We ran r²SCAN+U on Co2ZnSbO6 (P1) and found that its pressure coefficient of the band gap dE_g/dP is -2.2 meV/GPa, its computed band gap volume deformation potential is 0.36 eV, its computed slope of the minimum direct gap vs. ln(V/V0) is 0.18 eV, its log-log slope of magnetic moment versus volume is 0.31 and its bulk modulus B is 166 GPa.
We ran r²SCAN on IrRhLaO6 (P-31c) and found that its pressure coefficient of the band gap dE_g/dP is -1.8 meV/GPa, its computed band gap volume deformation potential is 0.26 eV, its computed slope of the minimum direct gap vs. ln(V/V0) is 0.01 eV, its log-log slope of magnetic moment versus volume is 0.26 and its bulk modulus B is 144 GPa.
We ran r²SCAN+U on NbTiO4 (C2/m) and found that its pressure coefficient of the band gap dE_g/dP is -28.5 meV/GPa, its computed band gap volume deformation potential is 4.70 eV, its computed slope of the minimum direct gap vs. ln(V/V0) is 4.74 eV, its log-log slope of magnetic moment versus volume is 0.58 and its bulk modulus B is 165 GPa.
We ran r²SCAN+U on Co3Mg2O8 (P6_3mc) and found that its pressure coefficient of the band gap dE_g/dP is -5.2 meV/GPa, its computed band gap volume deformation potential is 0.84 eV, its computed slope of the minimum direct gap vs. ln(V/V0) is 0.84 eV, its log-log slope of magnetic moment versus volume is 0.57 and its bulk modulus B is 160 GPa.
When C8H18Cd2Cl4N2O6 (P21/c) is calculated with r²SCAN+rVV10, the pressure coefficient of the band gap dE_g/dP is 32.3 meV/GPa, the computed band gap volume deformation potential is -0.71 eV, the computed slope of the minimum direct gap vs. ln(V/V0) is -0.71 eV and the bulk modulus B is 21.9 GPa.
When 8H hexagonal perovskite TaCrBa2O6 is calculated with r²SCAN+U, the pressure coefficient of the band gap dE_g/dP is -24.0 meV/GPa, the computed band gap volume deformation potential is 3.67 eV, the computed slope of the minimum direct gap vs. ln(V/V0) is 3.49 eV, the log-log slope of magnetic moment versus volume is 0.25 and the bulk modulus B is 152 GPa.
We ran r²SCAN on Cu2ZnHfS4 (I-42m) and found that its pressure coefficient of the band gap dE_g/dP is 17.0 meV/GPa, its computed band gap volume deformation potential is -1.37 eV, its computed slope of the minimum direct gap vs. ln(V/V0) is -1.37 eV and its bulk modulus B is 80.5 GPa.
We ran r²SCAN on Ba3Ta6Si4O26 (P-62m) and found that its pressure coefficient of the band gap dE_g/dP is 44.8 meV/GPa, its computed band gap volume deformation potential is -4.96 eV, its computed slope of the minimum direct gap vs. ln(V/V0) is -4.77 eV and its bulk modulus B is 111 GPa.
We ran r²SCAN on NbCa5N5 (Cm) and found that its pressure coefficient of the band gap dE_g/dP is -2.6 meV/GPa, its computed band gap volume deformation potential is 0.24 eV, its computed slope of the minimum direct gap vs. ln(V/V0) is 0.47 eV and its bulk modulus B is 92.5 GPa.
We ran r²SCAN+rVV10 on C2H7CeO8S (P-1) and found that its pressure coefficient of the band gap dE_g/dP is -4.0 meV/GPa, its computed band gap volume deformation potential is 0.18 eV, its computed slope of the minimum direct gap vs. ln(V/V0) is 0.12 eV, its log-log slope of magnetic moment versus volume is 0.02 and its bulk modulus B is 46.0 GPa.
When PtCuY2Ba2O8 (Pnma) is calculated with r²SCAN, the pressure coefficient of the band gap dE_g/dP is 8.1 meV/GPa, the computed band gap volume deformation potential is -1.05 eV, the computed slope of the minimum direct gap vs. ln(V/V0) is -1.04 eV, the log-log slope of magnetic moment versus volume is 0.02 and the bulk modulus B is 131 GPa.
We ran r²SCAN+rVV10 on TaC2H6TeCl5 (Cmc2_1) and found that its pressure coefficient of the band gap dE_g/dP is -94.8 meV/GPa, its computed band gap volume deformation potential is 1.06 eV, its computed slope of the minimum direct gap vs. ln(V/V0) is 1.06 eV and its bulk modulus B is 11.1 GPa.